{"formula": "Pb7Bi4Se13", "sg": "P-1", "case": "neutral Se-on-Bi antisite (site 1 of 2), 48-atom cell, from the pure elements", "xc": "AM05", "remark": "doubtful: it includes the strain energy of another functional's geometry", "formation energy [eV]": 1.91}
{"formula": "HfNb2Si2", "sg": "P4/mbm", "case": "(100) surface, 10.2 Å film", "xc": "vdW-DF-C09", "remark": "doubtful: it includes the strain energy of another functional's geometry", "surface energy γ [J/m²]": 3.09}
{"formula": "TaMo3Ge7Si", "sg": "Pm", "case": "W_Mo defect (next to 9 Ge), 1 in every 6 substituted", "xc": "PET-OMat-S (machine-learned potential)", "substitution energy E_sub [eV]": 0.55}
{"formula": "SnSi5C4Ge2", "sg": "Pmm2", "case": "N substituting for C (site 1 of 4), 1 in 16", "xc": "r²SCAN", "lattice parameter a [angstrom]": 3.401, "lattice parameter b [angstrom]": 3.423, "c [angstrom]": 14.71, "⟨dNN⟩ (dopant site, 4-fold coordination) [angstrom]": 1.995, "per-atom volume change ΔV/V0 [%]": -0.184}
{"formula": "Hf2Zr3C5", "sg": "C2/m", "case": "(100) surface, 14.2 Å film", "xc": "r²SCAN", "density of states N(E) averaged over approximately EF ± 0.2 eV [states/eV per atom]": 0.348}
{"formula": "hexagonal WC", "case": "Re_W defect, 1 in every 18 substituted", "xc": "OFR2", "remark": "doubtful: it includes the strain energy of another functional's geometry", "substitution energy E_sub [eV]": 0.21}
{"formula": "Ti2CSb", "sg": "R-3m", "case": "N_C defect, 1 in every 7 substituted", "xc": "r2SCAN+SOC", "substitution energy E_sub [eV]": -1.46}
{"formula": "KMgCl3", "sg": "P4/mbm", "case": "neutral V_Cl defect (2-fold site), calculated in a cell of 40 atoms", "xc": "RS-DDH", "theoretical maximum bandgap in the neighbourhood of the Fermi energy [eV]": 4.699, "theoretical highest occupied to lowest unoccupied eigenvalue gap [eV]": 2.449, "cell spin magnetic moment [μ_B]": 1, "highest spin moment of any atom [μ_B]": 0.056}
{"formula": "Ag3AuS2", "sg": "Ibam", "xc": "GGA-PBEsol", "remark": "doubtful: it relaxed to a cell whose proportions differ from the given one's by over 8%", "theoretical band gap Eg [eV]": 0.24}
{"formula": "LaRu2B2(010) surface", "sg": "Fddd", "case": "film 9.1 angstroms in thickness", "xc": "r²SCAN", "avg. NN distance rNN [angstrom]": 2.212, "film thickness (nucleus to nucleus) [angstrom]": 7.572, "shortest interatomic distance [angstrom]": 2.001}
{"formula": "MgZn3S2Te2", "sg": "Pm", "xc": "PET-OMat-S (machine-learned potential)", "bulk modulus B0 [GPa]": 48}
{"formula": "Ga4Se3S", "sg": "Pmc21", "xc": "rVV10", "bulk modulus B0 [GPa]": 32}
{"formula": "La6Co2N", "sg": "C2/m", "xc": "PET-OMAD-S (machine-learned potential)", "cell volume per atom [Å3/atom]": 25.4}
{"formula": "Zr4Zn2In5", "sg": "P2/m", "xc": "HSE", "density of states N(E) averaged over approximately EF ± 0.4 eV [states/eV per atom]": 0.292, "G_VRH [GPa]": 62.69, "Young's modulus (Voigt–Reuss–Hill average) [GPa]": 154.8, "polycrystalline Poisson's ratio ν (Hill average)": 0.235}
{"formula": "Hf3Si2", "sg": "P4/mbm", "case": "Mo_Si defect, 1 in every 12 substituted", "xc": "r²SCAN", "substitution energy E_sub [eV]": 3.47}
{"formula": "Sc2Zr2N3", "sg": "C2/m", "xc": "GGA-PBEsol", "lowest optical phonon frequency at Γ (imaginary shown as negative) [cm-1]": 171.4}